DFT results

CuCaGe$_2$O$_6$ (space group C2/c) by r²SCAN -> convex hull distance ΔE$_{hull}$ 49 meV per atom, atomisation energy per atom 5.01 eV/atom, mass per unit volume 4.79 g/cm³
C34H32N4O8Zn2 (space group P-1) by r²SCAN+rVV10 -> nitrogen 2p occupation number per atom 3.5, centre of gravity of the occupied N 2p states with respect to the top of the valence band -4.37 eV, hydrogen 1s occupation number per atom 0.7, centre of gravity of the occupied H 1s states with respect to the top of the valence band -5.57 eV, zinc 3d occupation number per atom 9.9, centre of gravity of the occupied Zn 3d states with respect to the top of the valence band -4.74 eV